* TiRhCa₂O₆ (space group P2₁/c): DFT (r2SCAN) Ca RMS displacement per axis at 0 K 0.049 Å, Rh RMS displacement per axis at 0 K 0.028 Å, Ti RMS displacement per axis at 0 K 0.040 Å, O RMS displacement per axis at 0 K 0.056 Å
* AlCuSeS (space group Cc), conduction electrons: HSE06+SOC thermopower at 900 K for a doping level of 1e+18 cm⁻³ -484 μV K⁻¹, thermopower at 900 K for a doping level of 1e+19 cm⁻³ -296 μV K⁻¹, thermopower at 900 K for a doping level of 1e+20 cm⁻³ -171 μV K⁻¹
* Sb2O2(SO4) (space group P21212): DFT (r2SCAN) (remark: signs depend on the cell's orientation) second-order non-linear optical coefficient d14 0.97 pm/V
* Rh₄SrAs₂ (space group P4₂/mnm): DFT (r2SCAN) highest phonon energy ħω_max 30 meV
* MgCoO2 (space group P21/m), at 300 K: r2SCAN+U cubic anharmonic force as a percentage of the harmonic force at classical thermal displacements 15, percentage contribution of four-phonon processes to the scattering of heat-carrying phonons 5
* Cd2TeSe (space group P-4m2), electrons: HSE06+SOC thermopower at 600 K for a doping level of 1e+18 cm⁻³ -298 μV K⁻¹, thermopower at 600 K for a doping level of 1e+19 cm⁻³ -128 μV K⁻¹
* AlBa₄SbO₈ (space group Cmmm), at 300 K: DFT (r2SCAN) lattice thermal conductivity along the a axis within a single 100 nm grain 3.7 W/m·K, phonon thermal conductivity in the b direction inside one 100 nm grain 2.4 W/m·K, c-axis κph within one 100 nm crystallite 3.6 W/m·K
* inverse perovskite InTi₃N: DFT (r2SCAN) Ti RMS displacement per axis at 298 K 0.079 Å, In RMS displacement per axis at 298 K 0.072 Å, N RMS displacement per axis at 298 K 0.078 Å